First-principles data

Sc3SiSe2 (space group Immm) by MS-PBEl (remark: doubtful: it includes the strain energy of another functional's geometry) → formation energy -1.37 eV per atom
rock-salt CaO (space group Fm-3m), In substituting for Ca, 1 in 27 by r2SCAN+D4 → net spin moment of the cell 1 μB, largest spin moment on one atom 0.275 μB
orthorhombic InCu₅ (space group Cmmm, orthorhombic) by LDA (remark: doubtful: it includes the strain energy of another functional's geometry) → formation energy 0.03 eV per atom
vacancy-ordered double perovskite Cs2SnBr6 (space group Fm-3m) by LDA → volume 32.4 Å³ per atom